Pd3PtAu2 (space group No. 123) by r2SCAN → closest Pd–Pt contact distance 2.76 Å, Au–Au nearest-neighbor distance 2.82 Å, Pd–Pd nearest-neighbor distance 2.82 Å
LaCrSi2 (space group Cmcm) by r2SCAN → Si–Si nearest-neighbor distance 2.40 Å, closest Cr–Si contact distance 2.52 Å, closest La–Si contact distance 3.19 Å